First-principles data

| Formula | Symmetry | Method | Remark | Formation energy referenced to the I4/mmm phases of MgNi2P2 and MgNi2As2 [meV/atom] |
|---|---|---|---|---|
| Mg2Ni4As3P | Amm2 | DFT-PBEsol | doubtful: the cell and its end members may not have kept one structure | -0.808 |
| Mg2Ni4AsP3 | Amm2 | DFT-r2SCAN | doubtful: the cell and its end members may not have kept one structure | 5.237 |